Crystal; Space group; Functional; Magnetic moment per atom [μB/atom]; observed
Ca2AgO3; C2/m, no. 12; r²SCAN; 0.00; -
ZnFe5O8; I-4m2, no. 119; r²SCAN+U; 1.14; Zn0.5Fe2.5O4 (alloy, spinel, Fd-3m): saturation moment per atom = 0.829 μB
SrLaFeO4; I4mm, no. 107; r²SCAN+U; 0.00; -
Cu2Mg11O13; C2/m, no. 12; r²SCAN; 0.00; -
AgBiF5; C2/c; r²SCAN; 0.00; -
AuIrF6; P-1, no. 2; r²SCAN; 0.25; -
NiVF6; P-1, no. 2; r²SCAN+U; 0.00; -
high-temperature clinopyroxene LiCrSi2O6; -; r²SCAN+U; 0.00; -
PdAuF5; P-1, no. 2; r²SCAN; 0.00; -
kagome CoSn; -; r²SCAN; 0.00; -
cubic CuTi2S4; -; r²SCAN; 0.11; -
NbVS5; P21/m; r²SCAN+rVV10; 0.22; -